r²SCAN+rVV10 gives SrBi2O4 [C2/m] a net magnetic moment μ of 0.0 Bohr magnetons per atom.
r²SCAN+rVV10 predicts that Y$_4$Bi$_3$Te [I4/mmm, No. 139] has a bulk modulus K of 63 GPa.
an independent-particle absorption spectrum (r²SCAN+rVV10, shifted to HSE06's gap) predicts that stannite CuZn$_2$InSe$_4$ has a computed energy of the absorption threshold above the fundamental gap of 0.04 eV, a birefringence Δn at 589 nm of 0.036 and a RI at 589 nm of 2.91.
r²SCAN+rVV10 gives InSiS$_3$ [P$\bar{3}$1m, No. 162] an ε(0) of 11.
Boltzmann equation in r²SCAN, with Ba's mass set to 87.6 gives BaCaCoN$_2$ [C2/m, No. 12] (temperature: 300, mass of: Ba, mass: 87.6) (remark: without scattering by spins) a directionally averaged κ$_L$ at 300 K from the r2SCAN phonon BTE with one element's mass altered of 5.53 W/mK, a maximum directional κ$_L$ at 300 K from the r2SCAN phonon Boltzmann transport equation with one element's mass modified of 7.34 W/mK, a smallest principal component of the lattice thermal conductivity tensor at 300 K from the Boltzmann transport equation with r²SCAN and a modified mass for one element of 3.75 W/mK, a κ$_{lat}$ anisotropy ratio (max/min) at 300 K from the r2SCAN phonon BTE with mass substitution on a single element of 1.96, an orientationally averaged lattice thermal conductivity κ$_l$ at 300 K with monoisotopic elements and mass substitution on one species (Peierls–Boltzmann equation, r2SCAN) of 5.55 W/mK and a κ$_{ph}$,a (300 K, r2SCAN BTE, modified mass for one atomic species) of 7.32 W/mK.
hybrid DFT (HSE06) gives barium indate [Ima2, No. 46] (remark: without LO-TO splitting) a highest phonon wavenumber at q = 0 (without LO–TO splitting) of 648 cm-1.
DFT (r2SCAN) predicts that thortveitite-type lutetium pyrosilicate has a lattice thermal conductivity along the most conductive direction at 300 K (r2SCAN) of 11.28 W/mK.
hybrid DFT (HSE06) predicts that rhombohedral tricalcium silicate has a computed electronic band gap of 4.8 eV.
DFT (r2SCAN) predicts that HfTiN [C2/m, No. 12] has a net magnetic moment μ of 0.0 Bohr magnetons per atom.
r²SCAN+rVV10 predicts that CsV3O8 [P21/m] has a cell volume per atom of 14 Å³/atom.
r²SCAN+rVV10 gives B3 magnesium oxide a ΔH$_f$ of -2.9 eV/atom. Measurements on MgO (Fm-3m) find a formation enthalpy of -603 kJ/mol, or -3.12 eV/atom (from combustion enthalpy of the element).
DD-RSH-CAM with spin-orbit coupling gives RbMoSbO$_6$ [Ima2, No. 46] a computed E$_g$^dir − E$_g$ (DD-RSH-CAM) of 0.02 eV.
derived from displacements and Berry phases for the dielectric response (r²SCAN+U) predicts that CaLaFeMoO$_6$ [P2$_1$, No. 4] has a mean wavenumber of the polar vibrational modes of 204 cm-1.
DFT (r2SCAN) predicts that Mg$_2$Co$_5$B$_4$(130) [Pbam, No. 55] has an E$_{vac}$ − E$_F$ of 4.4 eV.
DFT (r2SCAN) predicts that TlDy$_3$Te$_2$ [Immm, No. 71] has a phonon MFP at 50% of cumulative κ$_L$ at 300 K from the Boltzmann transport equation with r2SCAN of 37.5 nm and a four-phonon scattering fraction for heat-carrying modes at 300 K from the Boltzmann transport equation with r2SCAN of 12.6 %.
hybrid DFT (HSE06) gives Mg$_2$CdZnSe$_4$ [I$\bar{4}$, No. 82] a computed electronic band gap of 2.7 eV.